DFT results

alpha-zinc phosphide
functional: r2SCAN+rVV10
bulk modulus K: 77 GPa

tetragonal barium tungstate
functional: r2SCAN (on a learned potential's structures, which DFT didn't relax again where its forces were small, with any size correction from that potential's own relaxations)
copper interstitial migration energy along the most favorable pathway: 0.506 eV

Nb5Ge3C in P63/mcm
functional: DFT-r2SCAN
elongation of the equilibrium morphology: 1
flatness of the equilibrium crystal shape: 1.06
fraction of the Wulff shape covered by the predominant {hkl} family: 46.5 %
average surface energy of the equilibrium crystal shape: 2.08 J m⁻²
formation energy at a particle size of 5 nm: -0.358 eV atom⁻¹
equilibrium morphology sphericity: 0.96

monoclinic In2Na3Sb3 in P21/m, spin-restricted
functional: r2SCAN+rVV10
average volume per atom: 29.9 Å³/atom

BaLaAgTe3 in Pnma
functional: DFT-HSE06
calculated energy gap: 1.57 eV

orthorhombic Au5Li6Na in Immm, compare: mixture
functional: RPBE
RPBE equilibrium volume: 17.11 Å³/atom
ΔEf (RPBE): -0.480 eV atom⁻¹

tetragonal cadmium diarsenide in I4122
functional: r2SCAN+rVV10
bulk modulus K: 48 GPa

Ni2In-type GeMnNi
functional: DFT-r2SCAN
bulk modulus K: 138 GPa

B2 OsTi, (110) slab
functional: DFT-r2SCAN
γ_surf: 3.18 J m⁻²

cubic Fe5La3O12 in Ia-3d
functional: r2SCAN+U
average volume per atom: 13.0 Å³/atom

orthorhombic SnYZr2 in Cmcm
functional: DFT-r2SCAN
mass density: 6.65 g cm⁻³
energy relative to competing phases: 205 meV per atom
cohesive energy of the solid: 5.03 eV atom⁻¹
Fermi-level density of states: 1.09 per eV per atom

monoclinic CdMgS4Zn2 in Pc
functional: r2SCAN+rVV10
modulus of rigidity (G): 25 GPa
modulus of elasticity: 66 GPa

rhombohedral Co8CuHf3 in R3m
functional: DFT-r2SCAN
average volume per atom: 13.1 Å³/atom

orthorhombic AuSi in Cmcm
functional: r2SCAN+rVV10
total magnetic moment per atom: 0.00 μB per atom

tetragonal AgKTe in P4/nmm
functional: the study of doping limits (r2SCAN, against HSE06's band edges)
lowest Fermi level attainable by p-type doping, referenced to the VBM: -0.53 eV
n-type Fermi-level pinning position below the conduction band edge: 0.86 eV
min(n-type doping limit below CBM, p-type doping limit above VBM): -0.53 eV

cubic lanthanum gallium garnet in Ia-3d
functional: a search for hops corrected in HSE06 (with a learned potential, which alone relaxed some or all structures)
HSE06-calculated migration energy Em for 3D diffusion of H_i: 0.349 eV